| crystal | space group | theory | remark | result |
|---|---|---|---|---|
| (001) Nb5C2 surface | C2/c, monoclinic | r2SCAN | on (001), O next to Nb, H to C and Nb | r2SCAN H2O* dissociation barrier 0.08 eV; ETS for H2O dissociation in r2SCAN -0.95 eV |
| Ti2MgCaO6 | R3, rhombohedral | r2SCAN | - | atomic volume 11.1 Å3/atom |
| Zn18NbW17N36 | P-6m2 | r2SCAN | - | crystal density 11.46 g/cc; energy above the convex hull of competing phases 41 meV per atom; E_coh 5.16 eV atom⁻¹; density of states at the Fermi level 0.04 per eV per atom |
| NiVAs | Pnma, orthorhombic | r2SCAN | - | atomic volume 13.2 Å3/atom |
| InNi6Te2 | I4mm, tetragonal | LDA | - | bulk modulus K 141 GPa |
| Ga2Te3 | Cc | the study of doping limits (r2SCAN, against HSE06's band edges) | - | n-type pinning energy below the CBM 0.17 eV; p-type dopability limit above the valence band edge -0.19 eV; larger of the doping-limit offsets EC − E_lim(n) and E_lim(p) − EV 0.17 eV |
| MoZn3N4 | Pmm2, orthorhombic | HSE06 | - | calculated Eg 1.35 eV |
| Cr13Mo3 | Amm2, orthorhombic | r2SCAN | - | E_f 0.09 eV atom⁻¹ |